Simulation summary

formula	space group	case	functional	remark	length of the most stretched Ru–Al bond at 21% shear strain [Å]	length of the most stretched Ru–Al bond at 24.5% shear strain [Å]	length of the most stretched Ru–Al bond at 28% shear strain [Å]	length of the most stretched Ru–Al bond at 31.5% shear strain [Å]
RuAl	Pm-3m	under a constant hydrostatic pressure of 8 GPa, in shear on (110) along [001], other stresses relaxed, stress and strain counted from the hydrostatic state	r2SCAN	run without spin, though a magnetic state lies lower at the highest stress; past the first instability in r2SCAN	2.895	2.962	3.029	3.095